First-principles data

According to DFT (PBEsol), the band of the Si-O stretch of O bonded to C and Si (mixed with the symmetric Si-C stretch of CH3 bonded to Si; one mode per cell) at the reacting site after the step O-H* + SiMe3(OEt) → O-SiMe2(OEt)* + CH4 on SiO2(101) (α-cristobalite, 4.9 single silanols/nm²) (1.6 nm² per periodic cell) (remark: the product may have lower forms) has a mean bond length ⟨r⟩ of the stretching bonds of 1.700 Å.